Calculated properties

With DFT-PBEsol, we obtain for orthorhombic magnesium silicon nitride (+3% [100] uniaxial strain, lateral dimensions fixed) a mean nearest-neighbour (NN) spacing of 1.840 Å, a shortest N–neighbor distance in the first coordination shell of 1.745 Å and a distance from N to its farthest first-shell neighbor of 1.787 Å.